Task: estimate the r²SCAN molecular dynamics result for one impact of a neutral 5 eV H atom on initially clean Si(100)-p(2×2) buckled-dimer surface with Cl at a coverage of 10.2 × 10¹⁴ cm⁻² (normal incidence, aimed 0.1 Å from the highest Si atom, on a line passing 1.85 Å from an Cl 1.0 Å above the top and 0.10 Å from an Si at the top, slab at 0 K, depths below the host's highest atom, negative above it) (remark: one trajectory, not a mean).
Answer: potential energy change at 0.3 fs -0.03 eV, potential energy change at 2.3 fs 0.04 eV, potential energy change at 4.4 fs 0.35 eV, potential energy change at 6.6 fs 1.05 eV, potential energy change at 8.9 fs 4.74 eV and potential energy change at 10.6 fs 1.95 eV